First-principles data

r2SCAN predicts that Mo4 W5(100) surface in C2/m (14.1-Å-thick slab) has a surface energy σ of 4.10 J/m^2.
r2SCAN predicts that Ga incorporated on the Zn sublattice (Ga_Zn) in zinc nitride in Ia-3 (1-in-24 replacement) has an a-axis lattice constant of 9.741 Å, a mean dopant–neighbour distance over the 4 closest atoms of 1.994 Å and a change in cell volume per atom of 0.767 %.